ωB97M-V//ωB97X-D3(BJ) run on the gas-phase dissociation GaMe2(NH3)⁺ → GaMe(NH3) + CH3⁺ (remark: not checked against measurements) finished: dissociation energy (T = 0 K) = 6.46 eV
ωB97M-V//ωB97X-D3(BJ) run on gas-phase dissociation NMe⁺ (rearranged) → N + CH3⁺ (remark: not checked against measurements) finished: dissociation energy (T = 0 K) = 5.41 eV
ωB97M-V//ωB97X-D3(BJ) run on CHI⁺ → CH⁺ + I (gas phase) (remark: not checked against measurements) finished: dissociation energy (T = 0 K) = 4.64 eV
ωB97M-V//ωB97X-D3(BJ) run on unimolecular decomposition GaHF⁻ → H⁻ + GaF in vacuum (remark: not checked against measurements) finished: dissociation energy (T = 0 K) = 1.76 eV
ωB97M-V//ωB97X-D3(BJ) run on gas-phase dissociation NHMe⁺ (rearranged) → NMe + H⁺, parent molecule: methylaminyl radical (remark: not checked against measurements) finished: dissociation energy (T = 0 K) = 11.08 eV
ωB97M-V//ωB97X-D3(BJ) run on gas-phase dissociation GeH2(py)⁻ → GeH2⁻ + pyridine, py: pyridine (remark: not checked against measurements) finished: dissociation energy (T = 0 K) = 0.61 eV
ωB97M-V//ωB97X-D3(BJ) run on gas-phase fragmentation of the CaBr2⁻ anion to CaBr⁻ and atomic bromine (remark: not checked against measurements) finished: dissociation energy (T = 0 K) = 4.09 eV
ωB97M-V//ωB97X-D3(BJ) run on formation of the Cl⁺ fragment ion from gaseous SiCl2I⁺ by neutral loss of SiClI (remark: not checked against measurements) finished: dissociation energy (T = 0 K) = 8.25 eV
ωB97M-V//ωB97X-D3(BJ) run on gas-phase dissociation InEt2(hmds)⁺ → InEt(hmds)⁺ + C2H5, hmds: bis(trimethylsilyl)amido (remark: not checked against measurements) finished: dissociation energy (T = 0 K) = 0.70 eV
ωB97M-V//ωB97X-D3(BJ) run on gas-phase dissociation WMe6⁻ → WMe5 + CH3⁻ (remark: not checked against measurements) finished: dissociation energy (T = 0 K) = 3.12 eV
ωB97M-V//ωB97X-D3(BJ) run on gas-phase dissociation InH2(OiPr)⁺ → InH(OiPr)⁺ + H (remark: not checked against measurements) finished: dissociation energy (T = 0 K) = 1.11 eV
ωB97M-V//ωB97X-D3(BJ) run on separation of Pt(O2CH)⁺ into Pt⁺ and O2CH fragments in vacuum (remark: not checked against measurements; includes a large, rough spin-orbit shift) finished: dissociation energy (T = 0 K) = 3.23 eV
ωB97M-V//ωB97X-D3(BJ) run on formation of the Br⁺ fragment ion from gaseous SnF2Br2⁺ by neutral loss of SnF2Br (remark: not checked against measurements) finished: dissociation energy (T = 0 K) = 3.52 eV
ωB97M-V//ωB97X-D3(BJ) run on gas-phase dissociation Ru(PhEt)(cod)⁻ → Ru(cod)⁻ + PhEt, PhEt: ethylbenzene, cod: 1,5-cyclooctadiene (remark: not checked against measurements; the ion is at best metastable; a dipole-bound anion wouldn't show in this basis) finished: dissociation energy (T = 0 K) = 2.17 eV
ωB97M-V//ωB97X-D3(BJ) run on gas-phase dissociation SiPh(OMe)2⁻ → SiPh(OMe) + OCH3⁻ (remark: not checked against measurements) finished: dissociation energy (T = 0 K) = 3.16 eV
ωB97M-V//ωB97X-D3(BJ) run on formation of TiHF⁺ by gas-phase elimination of atomic H from the rearranged molecular ion TiH2F⁺ (remark: not checked against measurements) finished: dissociation energy (T = 0 K) = 2.78 eV